First-principles data

Within HSE06 hybrid DFT, Zr5Si (space group R32, no. 155) (remark: without LO-TO splitting) is found to have a highest phonon wavenumber at q = 0 (without LO–TO splitting) of 318 cm^-1.

Ti2Ru3 (space group I4/mmm, no. 139) was studied in PET-OMat-S (machine-learned potential) (remark: without LO-TO splitting), where its highest phonon wavenumber at q = 0 (without LO–TO splitting) equals 324 cm^-1.

Within MACE-MPA-0 (machine-learned potential), CuInSn (space group P2_1/m, no. 11) (remark: without LO-TO splitting) is found to have a highest phonon wavenumber at q = 0 (without LO–TO splitting) of 172 cm^-1.

PtSe2I6 (space group P-1, no. 2) (lattice fixed to that of PtSe2Br6) was studied in PET-OMat-S+D3(BJ) (machine-learned potential) (remark: without LO-TO splitting), where its highest phonon wavenumber at q = 0 (without LO–TO splitting) equals 228 cm^-1.

γ-GaSe (under uniaxial strain of -2% in the [1-100] direction) was studied in rVV10 (remark: without LO-TO splitting), where its highest phonon wavenumber at q = 0 (without LO–TO splitting) equals 290 cm^-1. In the lab, unstrained GaSe (γ, R3m) shows a highest zone-centre phonon of 307.4 cm⁻¹ (single crystal, 298 K, A1 mode, Raman scattering).

Within r2SCAN meta-GGA, In3AlO6 (space group R3, no. 146) (remark: without LO-TO splitting) is found to have a highest phonon wavenumber at q = 0 (without LO–TO splitting) of 650 cm^-1.

Cd2HgZnTe4 (space group P3m1, no. 156) was studied in Stillinger-Weber (force field) (remark: without LO-TO splitting), where its highest phonon wavenumber at q = 0 (without LO–TO splitting) equals 262 cm^-1.

Within CHGNet 0.3.0 (machine-learned potential), Ru2Si (space group Fm-3m, no. 225) (P = 12 GPa) (remark: without LO-TO splitting) is found to have a highest phonon wavenumber at q = 0 (without LO–TO splitting) of 326 cm^-1.

1T-SnSe2 (space group P-3m1) was studied in r2SCAN+D3(BJ) (remark: without LO-TO splitting), where its highest phonon wavenumber at q = 0 (without LO–TO splitting) equals 251 cm^-1.

VAgGa (space group P4/nmm) was studied in PET-MAD-S 1.6 (machine-learned potential) (remark: without LO-TO splitting), where its highest phonon wavenumber at q = 0 (without LO–TO splitting) equals 310 cm^-1.

Within PET-OMAD-S (machine-learned potential), In2AlSbAs2 (space group Cm, no. 8) (remark: without LO-TO splitting) is found to have a highest phonon wavenumber at q = 0 (without LO–TO splitting) of 333 cm^-1.

Within r2SCAN meta-GGA, Hg2Cu3S3Te2 (space group R3m, no. 160) (remark: without LO-TO splitting) is found to have a highest phonon wavenumber at q = 0 (without LO–TO splitting) of 320 cm^-1.